CHOH adsorbed on Mo(110) with an F precoverage of 10.7 nm⁻² (1.12 nm² cell) was studied in rev-vdW-DF2 (remark: the layer rearranges into a higher form than its reference, and a lower one may exist; the layer has a lower arrangement that the search missed), where its minimum adsorbate–surface C–Mo distance equals 2.13 Å, its minimum adsorbate–surface O–Mo distance equals 2.22 Å, its C-H bond length of the adsorbed species equals 1.10 Å, its C-O bond length of the adsorbed species equals 1.56 Å and its O-H bond length of the adsorbed species equals 0.98 Å.